DFT results

O-deficient site (V_O) with added N close to the a-HfO2/a-InGa3Zn2O8 interface, a-HfO2 side of interface 1, d = 5.8 Å; HSE06 (remark: one site in one model; includes a wider rearrangement of the stack; this method missed its lab check); Fermi level above the amorphous InGa3Zn2O8 VBM at which charge states +5 and +4 have equal formation energy: 2.05 eV
C on O's site with added H near the interface of amorphous Al2O3 on amorphous InGa3Zn2O8, 1.8 Å into the amorphous InGa3Zn2O8 from interface 1; HISS (remark: one site in one model; the glass itself may hold the carrier; the passivant doesn't stay bonded at the defect; includes a wider rearrangement of the stack; an unsure charge correction; the same calculation in HSE06 missed its lab check); Fermi level above the amorphous InGa3Zn2O8 VBM at which charge states +7 and -1 have equal formation energy: 3.72 eV